Simulation summary

With HSE06, we obtain for defect complex of an oxygen vacancy and an added fluorine atom near the a-SiO₂/a-InGaZnO₄ heterointerface (model 2) (2.3 Å into the amorphous InGaZnO4 from interface 1) (remark: one site in one model; the defect moves or rebonds away from this site; an unsure charge correction; a lower structure may be missing; not checked against measurements) a binding energy (positive if bound) relative to interstitial F 7.0 Å into the amorphous InGaZnO4 (Fermi level at the VBM of amorphous InGaZnO4) of -2.72 eV, a binding energy (positive if bound) relative to interstitial F 7.0 Å into the amorphous InGaZnO4 (Fermi level at mid-gap of amorphous InGaZnO4) of 0.36 eV and a binding energy (positive if bound) relative to interstitial F 7.0 Å into the amorphous InGaZnO4 (Fermi level at the CBM of amorphous InGaZnO4) of 0.36 eV.